DFT results

the (100) SiGeN2O surface (space group P21, monoclinic) (film 4.8 angstroms in thickness) was studied in HSE06@PBE, where its calculated band gap equals 4.36 eV.